WNbTe4 [#187] was studied in rev-vdW-DF2, where its cell volume per atom equals 26.0 Å3/atom.